Calculated properties

With PBEsol, we obtain for Sb-site Bi (Bi_{Sb}) in rosiaite-type MnSb2O6 (8.33% Bi) (remark: doubtful: the moment doesn't fit the electron count, so bands are partly filled on this k-mesh) a total magnetic moment per cell of 29.87 Bohr magnetons and a largest local spin magnetic moment μ_spin of 4.274 Bohr magnetons. With BLYP, we obtain for S-site Cl (Cl_{S}) (site 2 of 5) in magnesium cadmium sulfide MgCd4S5 (Cm) (1 in 15) (remark: doubtful) a total magnetic moment per cell of 0.001 Bohr magnetons and a largest local spin magnetic moment μ_spin of 0.000 Bohr magnetons. Calculations on W substituting for Ta in Bi3TaO7 (C2221) (1 in 4) with r2SCAN yield a total magnetic moment per cell of 1 Bohr magnetons. With rVV10, we obtain for neutral antisite Ni on the Re sublattice (Ni_{Re}) in nickel rhenium oxide NiRe2O8 (P-3m1) (33-atom cell) a total magnetic moment per cell of 7 Bohr magnetons and a largest local spin magnetic moment μ_spin of 1.505 Bohr magnetons. Calculations on Sn-site vanadium in tantalum tin oxide Ta2SnO6 (C2/c) (1 in 4) with vdW-DF-cx yield a total magnetic moment per cell of 3 Bohr magnetons and a largest local spin magnetic moment μ_spin of 2.622 Bohr magnetons. With PBEsol+SOC, we obtain for O-site F (F_{O}) (next to 2 Cr, 1 Sc and 1 Zn) in scandium zinc chromium oxide ScZnCrO4 (Imma) (1 in 16) (remark: doubtful) a total magnetic moment per cell of 0.012 Bohr magnetons, a largest local spin magnetic moment μ_spin of 2.900 Bohr magnetons and a largest orbital moment magnitude on any atom of 0.032 Bohr magnetons. With LDA, we obtain for neutral antisite As on the Al sublattice (As_{Al}) in Al2GaBAs4 (Pmm2) (64-atom cell) a total magnetic moment per cell of 0.000 Bohr magnetons and a largest local spin magnetic moment μ_spin of 0.000 Bohr magnetons. Calculations on As substituting for Se (site 3 of 3) in Cd5ZnS3Se3 (R3) (1 in 12) with PBEsol (remark: doubtful: the moment doesn't fit the electron count, so bands are partly filled on this k-mesh) yield a total magnetic moment per cell of 0.501 Bohr magnetons and a largest local spin magnetic moment μ_spin of 0.123 Bohr magnetons. With r2SCAN, we obtain for a neutral Mn self-interstitial (Mn_{i}) in MnFrO6At (P312) (27-atom cell) (remark: not the ground state) a total magnetic moment per cell of 12.07 Bohr magnetons and a largest local spin magnetic moment μ_spin of 4.772 Bohr magnetons. With optPBE-vdW, we obtain for Te-site P (P_{Te}) in SnZnAg2S3Te (P1) (1 in 4) (remark: doubtful: the moment doesn't fit the electron count, so bands are partly filled on this k-mesh) a total magnetic moment per cell of 0.787 Bohr magnetons and a largest local spin magnetic moment μ_spin of 0.134 Bohr magnetons. Calculations on O substituting for N (site 2 of 3) in Ga6Al2N3As5 (P1) (1 in 6) with HSE06 (remark: doubtful) yield a total magnetic moment per cell of 0.000 Bohr magnetons and a largest local spin magnetic moment μ_spin of 0.000 Bohr magnetons. Calculations on Zn-site Ga (Ga_{Zn}) (next to 4 S) in Zn2Mg2S3Se (R3m) (1 in 8) with r2SCAN (remark: doubtful: the moment doesn't fit the electron count, so bands are partly filled on this k-mesh) yield a total magnetic moment per cell of 0.630 Bohr magnetons and a largest local spin magnetic moment μ_spin of 0.165 Bohr magnetons. With HLE17, we obtain for Ge substituting for Bi in FrRb2Au3Bi2 (R-3m) (1 in 8) (remark: doubtful: the moment doesn't fit the electron count, so bands are partly filled on this k-mesh) a total magnetic moment per cell of 0.750 Bohr magnetons and a largest local spin magnetic moment μ_spin of 0.147 Bohr magnetons. With r2SCAN, we obtain for Pb substituting for Na in NaHF2 (R-3m) (1 in 8) a total magnetic moment per cell of 1 Bohr magnetons and a largest local spin magnetic moment μ_spin of 0.302 Bohr magnetons. With MS0, we obtain for a neutral As vacancy (site 3 of 4) in InAl5As6 (R3) (24-atom cell) (remark: doubtful) a total magnetic moment per cell of 1.001 Bohr magnetons. With r2SCAN, we obtain for a neutral Mg-on-Ti antisite in Mg2TiO4 (Pbam) (28-atom cell) a total magnetic moment per cell of 1.938 Bohr magnetons and a largest local spin magnetic moment μ_spin of 0.267 Bohr magnetons. With PBEsol, we obtain for Y substituting for Ti in ilmenite-type ZnTiO3 (R-3) (1 in 8) (remark: doubtful) a total magnetic moment per cell of 0.445 Bohr magnetons and a largest local spin magnetic moment μ_spin of 0.028 Bohr magnetons. Calculations on Bi substituting for Sn in PbSnS3 (Pnma) (1 in 8) with vdW-DF-C09 (remark: doubtful) yield a total magnetic moment per cell of 0.001 Bohr magnetons and a largest local spin magnetic moment μ_spin of 0.000 Bohr magnetons. Calculations on Cr-site Ru (Ru_{Cr}) in CrIr3 intermetallic (Pm-3m) (1 in 8) with HSE06 (remark: doubtful) yield a total magnetic moment per cell of 12.12 Bohr magnetons. With HSE06, we obtain for a neutral O vacancy (site 2 of 3) in SrIrCuO5 (C2/c) (32-atom cell) (remark: doubtful) a total magnetic moment per cell of 6 Bohr magnetons and a largest local spin magnetic moment μ_spin of 1.540 Bohr magnetons. Calculations on Pb substituting for Ni in NiTa2O6 (P42/mnm) (1 in 4) with r2SCAN yield a total magnetic moment per cell of 6 Bohr magnetons and a largest local spin magnetic moment μ_spin of 1.700 Bohr magnetons. Calculations on Sn-site vanadium in strontium tin sulfide SrSnS3 (R-3) (1 in 6) with RS-DDH yield a total magnetic moment per cell of 1 Bohr magnetons and a largest local spin magnetic moment μ_spin of 1.094 Bohr magnetons. Calculations on O-site P (P_{O}) in Ba2OTe (P4/nmm) (1 in 8) with r2SCAN yield a total magnetic moment per cell of 1 Bohr magnetons and a largest local spin magnetic moment μ_spin of 0.314 Bohr magnetons. With PBEsol+SOC, we obtain for Fe substituting for V in zircon-type ScVO4 (I41/amd) (25% Fe) a total magnetic moment per cell of 2.999 Bohr magnetons, a largest local spin magnetic moment μ_spin of 2.075 Bohr magnetons and a largest orbital moment magnitude on any atom of 0.017 Bohr magnetons. Calculations on Sn-site Lu (Lu_{Sn}) in tin sulfide SnS2 (I4_1/amd) (1 in 8) with r2SCAN (remark: doubtful: the moment doesn't fit the electron count, so bands are partly filled on this k-mesh) yield a total magnetic moment per cell of 0.521 Bohr magnetons and a largest local spin magnetic moment μ_spin of 0.058 Bohr magnetons. Calculations on Mg-site Nb (Nb_{Mg}) in antifluorite Mg2Si (2.5% Nb) with PBEsol (remark: doubtful: the moment doesn't fit the electron count, so bands are partly filled on this k-mesh) yield a total magnetic moment per cell of 1.5 Bohr magnetons and a largest local spin magnetic moment μ_spin of 0.585 Bohr magnetons. With LDA, we obtain for W-site Ta (Ta_{W}) (site 1 of 2) in strontium tungsten oxide Sr3WO6 (R-3) (1 in 4) a total magnetic moment per cell of 0.957 Bohr magnetons and a largest local spin magnetic moment μ_spin of 0.087 Bohr magnetons. Calculations on N-site F (F_{N}) (site 4 of 8) in zinc nitride ZnN6 (C2) (8.33% F) with PBEsol yield a total magnetic moment per cell of 2 Bohr magnetons and a largest local spin magnetic moment μ_spin of 0.594 Bohr magnetons. Calculations on Zn substituting for Sc in wolframite-type ScNbO4 (P2/c) (1 in 8) with r2SCAN+D3(BJ)-ATM yield a total magnetic moment per cell of 1 Bohr magnetons and a largest local spin magnetic moment μ_spin of 0.094 Bohr magnetons. With MS0, we obtain for S-site As (As_{S}) (site 1 of 2) in cesium nickel sulfide Cs2Ni3S4 (P6_3/mmc) (1 in 16) a total magnetic moment per cell of 1 Bohr magnetons and a largest local spin magnetic moment μ_spin of 0.243 Bohr magnetons. Calculations on Pb substituting for Sb (site 2 of 2) in a sheet of InSbSe (1 in 12) with r2SCAN yield a total magnetic moment per cell of 1 Bohr magnetons and a largest local spin magnetic moment μ_spin of 0.117 Bohr magnetons. Calculations on N-site C (C_{N}) in cobalt copper nitride Co3CuN (Pm-3m) (1 in 8) with HSE06 yield a total magnetic moment per cell of 43.89 Bohr magnetons and a largest local spin magnetic moment μ_spin of 1.915 Bohr magnetons.